DFT results

According to HISS, the H interstitial near the SiO2/Si(001) interface (model 2) (Δz = 7.3 Å into Si from interface 1, 2 Si bonded in the +1 state, 1 Si in the -1 state) (remark: one site in one model; a metastable level in HSE06; the same calculation in HSE06 missed its lab check) has a (+1/0) charge transition level above the Si VBM of 1.21 eV.